Calculated properties

r2SCAN predicts that Hf2Co2Cu [No. 71] has a net magnetic moment of 0.00 μB per atom.
r2SCAN gives UAl2 [No. 227] (remark: metallic, and in good metals electrons carry most of the heat) a bulk over shear modulus of 3.13, a longitudinal sound speed of 3.76 km/s, a transverse sound speed of 1.78 km/s, a mean sound speed of 2.00 km/s, a Debye temperature of 221 K and a minimum lattice thermal conductivity of 0.56 W/(m K).
r2SCAN predicts that LaCu4Al6 [No. 187] has an electrons per atom (filled shells, Al 3p) of 2.3 and a band centre from the Fermi level (filled shells, Al 3p) of -3.97 eV.
r2SCAN gives U2Ni3PtSi4 [No. 115] a nearest neighbours (Ni–Si) of 2.27 Å, a nearest neighbours (Pt–Si) of 2.42 Å and a nearest neighbours (U–Si) of 3.05 Å.
HSE06 gives gamma-LiAlO2 a calculated least direct gap of 6.55 eV and a calculated band gap with spin-orbit coupling of 6.55 eV.
r2SCAN predicts that LaAg2 [No. 74] has a unscreened plasma energy of free electrons of 3.90 eV, a least unscreened plasma energy over polarisations of 3.50 eV, a lowest plasmon of 10.09 eV, a plasmonic quality −ε1/ε2 at 633 nm of 0.88, a sunlight absorbed by an opaque piece of 34 % and a daylight through a 10 nm film of 40 %.
r2SCAN predicts that MgCuAg2 [No. 119] has a states at the Fermi level per eV per atom of its element (Cu 3d) of 0.076 and a states at the Fermi level per eV per atom of its element (Ag 4d) of 0.036.
r2SCAN gives Zr2FeNiSb2 [No. 160] a shear modulus of 81.1 GPa, a Young's modulus of 204 GPa, a Poisson ratio of 0.26, a density of 7.93 g/cm³, a hydrostatic bulk modulus of 139 GPa and a universal anisotropy index of 0.16.